Formula	Method	Remark	Calculated lower sheet's gap [eV]	Calculated upper sheet's gap [eV]
HfNBr on SnSe2	HSE06 with r2SCAN's spin-orbit shift	-	1.45	2.97
Bi2Se3 on ZrSeS	HSE06 with r2SCAN's spin-orbit shift	-	1.38	0.915
ScOBr on Mo0.25W0.75Se2	HSE06 with r2SCAN's spin-orbit shift	-	1.74	4.83
PdS2/WS2 heterobilayer	HSE06 with r2SCAN's spin-orbit shift	-	2.04	2.21
ZrS2/WSe2 heterobilayer	HSE06 with r2SCAN's spin-orbit shift	-	1.72	1.98
WTeSe on WS2	HSE06 with r2SCAN's spin-orbit shift	-	2.04	1.49
YOI/phosphorene heterobilayer	HSE06 with r2SCAN's spin-orbit shift	-	1.55	4.44
InOBr/PtTeSe heterobilayer	HSE06 with r2SCAN's spin-orbit shift	-	1.13	3.65
MoTeS/WTeSe heterobilayer	HSE06 with r2SCAN's spin-orbit shift	-	1.49	1.49
BiTeCl/WSTe heterobilayer	HSE06 with r2SCAN's spin-orbit shift	unreliable, as it has next to no gap	1.65	1.54
CaI2/PtSeS heterobilayer	HSE06 with r2SCAN's spin-orbit shift	-	2.11	4.65
MoTeSe/HfNCl heterobilayer	HSE06 with r2SCAN's spin-orbit shift	-	3.37	1.59